Simulation summary

When Cd2 Hg1 S1 Se2 in P3m1 is calculated with TASK, the me* is 0.11 m_0. We ran r2SCAN+rVV10 on a sheet of orthorhombic SiP₂ in Pnma (1 layer) and found that its me* is 0.26 m_0.